DFT results

| Formula | Space group | Case | Method | Result |
|---|---|---|---|---|
| Au2GeSb | R-3m | - | SCAN+rVV10 | density of electronic states g(E) within roughly 0.2 eV on either side of the Fermi level 0.404 states/eV per atom; Fermi velocity averaged over the Fermi surface 10.83 10⁵ m/s |
| (010) triclinic AuAsTe surface | P-1, No. 2 | 10.7 Å film | MS-PBEl | density of electronic states g(E) within roughly 0.2 eV on either side of the Fermi level 0.315 states/eV per atom |
| (001) tetragonal ZrIr2 surface | I4_1/amd, No. 141 | 12.3 Å film | MGGAC | density of electronic states g(E) within roughly 0.2 eV on either side of the Fermi level 0.698 states/eV per atom |
| Ba2In2Bi2P | C2/m | (010) surface, 8.6 Å film | r2SCAN | density of electronic states g(E) within roughly 0.2 eV on either side of the Fermi level 0.072 states/eV per atom |
| (110) tetragonal Rh2NiGa3 surface | P4/mmm, No. 123 | 8.5 Å film | HSE12+SOC | density of electronic states g(E) within roughly 0.2 eV on either side of the Fermi level 0.225 states/eV per atom |
| NiCu4Al2 | Cm | (010) surface, 8.9 Å film | mTASK | density of electronic states g(E) within roughly 0.2 eV on either side of the Fermi level 0.295 states/eV per atom |
| (11-20) hexagonal SrPdSb surface | P-6m2, No. 187 | 9.1 Å film | r2SCAN+D3(BJ)-ATM+SOC | density of electronic states g(E) within roughly 0.2 eV on either side of the Fermi level 0.690 states/eV per atom |
| ScHfCoZn | P4mm | - | HSE06 | density of electronic states g(E) within roughly 0.2 eV on either side of the Fermi level 0.411 states/eV per atom; DOS spin polarization near E_F 9.08 %; max. atomic spin moment m_s 1.732 μB |
| (010) orthorhombic In2Al surface | Fddd, No. 70 | 4.8 Å film | vdW-DF | density of electronic states g(E) within roughly 0.2 eV on either side of the Fermi level 0.580 states/eV per atom |
| (110) tetragonal NbIr8 surface | I4/mmm, No. 139 | 11.6 Å film | HSE06 | density of electronic states g(E) within roughly 0.2 eV on either side of the Fermi level 0.802 states/eV per atom |
| (110) B2 ScAu surface | - | 14.2 Å film | HSEsol | density of electronic states g(E) within roughly 0.2 eV on either side of the Fermi level 0.636 states/eV per atom |
| CrB-type ScGa | - | - | OFR2 | density of electronic states g(E) within roughly 0.2 eV on either side of the Fermi level 0.807 states/eV per atom; Fermi velocity averaged over the Fermi surface 3.097 10⁵ m/s |